DFT results

## gaseous La(OEt)3⁺, doublet, cation of: triethoxolanthanum
ωB97X-D3(BJ) results
shortest La-O distance (center to ligand): 2.108 Å
longest La-O distance (center to ligand): 2.548 Å
smallest O-La-O angle: 98 degrees
largest O-La-O angle: 111 degrees